formula  space group  case  theory  remark  result
Pd5S2  P-1, no. 2  Mn-on-Pd substitution (10-fold site), on 1 of 20 sublattice sites  r²SCAN+rVV10  doubtful: the average over energy may be far from the value at the Fermi level itself, and can even change the other way  density of states within about 0.4 eV of the Fermi level 0.527 states/eV per atom
HfZrSn(100) surface  P4/nmm, no. 129  8.2 Å thin film  r²SCAN  -  density of states within about 0.2 eV of the Fermi level 1.134 states/eV per atom
ZrAgCu  P-6m2  neutral C interstitial, 36-atom cell  r²SCAN  -  density of states within about 0.4 eV of the Fermi level 0.572 states/eV per atom
Pd3Sn(100) surface  I4/mmm, no. 139  4.1 Å thin film  SOGGA  -  computed band gap 0.00 eV
Y2Rh2Au  P4/mbm, no. 127  -  OFR2  doubtful: it includes the strain energy of another functional's geometry  formation energy -0.77 eV/atom
IrPt3  Pm-3m, no. 221  neutral Ir vacancy, simulation box of 32 atoms  HSE06  -  density of states within about 0.4 eV of the Fermi level 1.040 states/eV per atom
Nb6NiCu  I4/mmm, no. 139  neutral Nb vacancy (next to 2 Cu, 10 Nb and 2 Ni), simulation box of 32 atoms  SG4  -  density of states within about 0.4 eV of the Fermi level 0.997 states/eV per atom
Pd2Au3CuSn6(110) surface  C2/m, no. 12  12.3 Å thin film  vdW-DF3-opt2  -  density of states within about 0.2 eV of the Fermi level 0.463 states/eV per atom
RbAg3Se2  C2/m, no. 12  neutral Ag-on-Rb antisite, 36 atoms per supercell, pure elements as reference  LDA  doubtful: it includes the strain energy of another functional's geometry  formation energy 3.36 eV
Zr5Te4  I4/m  -  r²SCAN+SOC  -  density of states within about 0.4 eV of the Fermi level 0.633 states/eV per atom
Ba3La3YO9  R3, no. 146  -  PBEsol  -  energy of mixing from Ba3Y4O9 and Ba3La4O9 in the R3 structure 15.51 meV/atom
BaIn2Te4  P4/nbm, no. 125  -  PET-OMat-S (machine-learned potential)  -  volume 39.5 Å³/atom
Ba3AlSn2O9  P-3m1, no. 164  -  r²SCAN+rVV10  -  density of states within about 0.4 eV of the Fermi level 0.592 states/eV per atom
MgYAl4  -  (100)-oriented film, ~9 Å thick ({11-20} of the parent hexagonal lattice), outermost Mg replaced by Cd  r²SCAN  -  work function 4.11 eV
Sr4Zn2AlSi5  P-6m2  -  OFR2  -  density of states within about 0.4 eV of the Fermi level 0.382 states/eV per atom
yttrium disilicide  P6/mmm, no. 191  Be-on-Si substitution, on 1 of 16 sublattice sites  r²SCAN  -  substitution energy -0.78 eV
calcium metagermanate(11-20) surface  R-3, no. 148  10.3 Å thin film  LDA  -  electron affinity 3.15 eV
MoSi7C8  I-4m2, no. 119  -  HISS  -  density of states within about 0.4 eV of the Fermi level 0.002 states/eV per atom; largest spin moment on one atom 1.207 μB
AuCu6Sn5  P-6m2, no. 187  Pt-on-Cu substitution (site 1 of 3), on 1 of 18 sublattice sites  PBEsol  -  density of states within about 0.4 eV of the Fermi level 0.363 states/eV per atom
CeY3Rh4P4  C2, no. 5  -  r²SCAN  -  volume 18.6 Å³/atom
RhCo(101) surface  P4/mmm, no. 123  10.5 Å thin film  HISS  -  computed band gap 0.00 eV
MgCdHgZnS4  I-4, no. 82  -  PBEsol  -  volume 22.8 Å³/atom
Ti2MnPt2PdAl2  P-4m2, no. 115  -  r²SCAN  -  density of states within about 0.4 eV of the Fermi level 0.484 states/eV per atom
ordered W0.5Mo0.5(100) surface  P4/nmm, no. 129  11.1 Å thin film  r²SCAN  -  mean distance to the nearest neighbour 2.667 Å; distance between the film's outermost nuclei 8.809 Å; shortest distance between two atoms 2.638 Å